Q: What does RPBE give for a 2D sheet of HfSnS₂Te₂ (+3% uniaxial strain in its plane, at right angles to a shortest lattice vector) (remark: doubtful)?
A: The work function is 5.30 eV.